Calculated properties

When InN$_2$Sc (space group No. 156) is calculated with r2SCAN (remark: doubtful), the one-third of the trace of the high-frequency dielectric tensor is 6.820.
When the (10$\bar{1}$0) facet of AlGaN$_2$ (space group No. 166) (4.3 Å thick) is calculated with PBEsol, the calculated bandgap is 0.19 eV.
When the neutral Mo vacancy ($\mathrm{V_{Mo}}$) in C$_5$MoSi$_4$ (space group No. 156) (calculated in a cell of 40 atoms) is calculated with PBEsol (remark: doubtful: the cell isn't fully relaxed), the average DOS within approximately ±0.4 eV of the Fermi level is 0.173 states/eV per atom.
When the (100) facet of O$_4$SiSn (space group No. 82) (7.9 Å thick) is calculated with PBEsol, the mean NN distance is 1.684 Å, the geometric slab thickness excluding atomic radii is 5.509 Å and the smallest interatomic separation is 1.614 Å.
We ran PBEsol on the (001) facet of ruthenium diselenide (space group No. 205) (5.9 Å thick) and found that its calculated bandgap is 0.47 eV. As measured, bulk RuSe2 (Pa-3) has a band gap of 0.9 eV.
When Ag$_3$Pd (space group No. 187) is calculated with PET-MAD-S 1.6 (machine-learned potential), the mean atomic volume is 16.7 Å^3/atom.
When a neutral P-on-Ga antisite ($\mathrm{P_{Ga}}$) (next to 4 P) in AsGa$_2$P (space group No. 216) (calculated in a cell of 32 atoms) is calculated with rSCAN (remark: doubtful), the total magnetic moment per cell is 0.222 Bohr magnetons and the largest local magnetic moment (spin contribution) is 0.027 Bohr magnetons.
When the neutral Ni vacancy ($\mathrm{V_{Ni}}$) in β-GaNi (gallium-rich, 32 atoms/cell) is calculated with BLYP (remark: doubtful: it includes the strain energy of another functional's geometry), the formation energy is -0.53 eV.
When the (100) facet of MnP-type zirconium monotelluride (3.7 Å thick) is calculated with PBE, the average DOS within approximately ±0.2 eV of the Fermi level is 1.784 states/eV per atom.
When the neutral Se vacancy ($\mathrm{V_{Se}}$) (site 4 of 4) in a sheet of Mo$_3$Se$_8$Ta (relative to the pure elements, supercell of 36 atoms) is calculated with r2SCAN+SOC (remark: doubtful: it includes the strain energy of another functional's geometry), the formation energy is 2.87 eV.
We ran PBEsol on Hf$_2$NbO$_{16}$TiZr$_4$ (space group No. 44) and found that its net magnetization is 0.01 Bohr magnetons per atom.
When GeO$_8$SiSn$_2$ (space group No. 82) is calculated with mBJ, the m$_e$* is 0.30 m₀.